Computed values

We ran PET-MAD-S 1.6 (machine-learned potential) on SrPtSb [P-6m2] and found that its highest Γ-point phonon frequency of the simulation cell is 181.8 cm-1.
We ran rigid-ion Morse (force field) on SrCaTiSnO<sub>6</sub> [I-4] and found that its highest Γ-point phonon frequency of the simulation cell is 870.5 cm-1.
We ran PET-MAD-S 1.6 (machine-learned potential) on cadmium lead tin sulfide (CdPbSnS<sub>3</sub>) [Pm] and found that its highest Γ-point phonon frequency of the simulation cell is 271.1 cm-1.
We ran PET-OMAD-S (machine-learned potential) on Tl<sub>2</sub>Ga<sub>2</sub>Se<sub>2</sub>TeS [Fmm2] and found that its highest Γ-point phonon frequency of the simulation cell is 321.9 cm-1.
When strontium hafnium zirconium oxide (Sr<sub>4</sub>Hf<sub>3</sub>ZrO<sub>12</sub>) [P4/m] is calculated with MACE-MPA-0+D3(BJ) (machine-learned potential), the highest Γ-point phonon frequency of the simulation cell is 801.0 cm-1 and the enthalpy of mixing ΔH<sub>mix</sub> from the I4/mcm end members SrHfO<sub>3</sub> and SrZrO<sub>3</sub> is 0.911 meV per atom.
When Sc<sub>3</sub>BTl [Pm-3m] is calculated with PET-OMat-S (machine-learned potential), the highest Γ-point phonon frequency of the simulation cell is 510.9 cm-1.
We ran PET-OMat-S (machine-learned potential) on zinc cadmium nickel oxide (ZnCdNi<sub>4</sub>O<sub>8</sub>) [F-43m] and found that its highest Γ-point phonon frequency of the simulation cell is 642.1 cm-1.
We ran MACE-MPA-0+D3(BJ) (machine-learned potential) on P<sub>2</sub>TaNbO<sub>8</sub> [Immm] and found that its highest Γ-point phonon frequency of the simulation cell is 663.9 cm-1.
When barium strontium titanium oxide (BaSrTi<sub>2</sub>O<sub>6</sub>) [R3m] is calculated with DFT-r2SCAN, the highest Γ-point phonon frequency of the simulation cell is 805.0 cm-1.
We ran PET-OMAD-S (machine-learned potential) on lithium copper silver sulfide (Li<sub>2</sub>CuAgS<sub>2</sub>) [P-4m2] and found that its highest Γ-point phonon frequency of the simulation cell is 424.9 cm-1 and its enthalpy of mixing ΔH<sub>mix</sub> from the P42/mmc end members LiCuS and LiAgS is 3.99 meV per atom.
We ran DFT-PBEsol on Mg<sub>2</sub>SnGeO<sub>6</sub> [R3] and found that its highest Γ-point phonon frequency of the simulation cell is 692.8 cm-1.
When K<sub>4</sub>Br<sub>3</sub>Cl [Im-3m] is calculated with DFT-PBEsol, the highest Γ-point phonon frequency of the simulation cell is 128.3 cm-1, the enthalpy of mixing ΔH<sub>mix</sub> from the Pm-3m end members KCl and KBr is 6.537 meV per atom, the orientationally averaged effective hole mass (harmonic average) is 1.023 m_0, the Hill-averaged shear modulus G<sub>H</sub> is 10.08 GPa, the Hill-averaged Young's modulus is 25.75 GPa and the Poisson's ratio (Hill) is 0.277.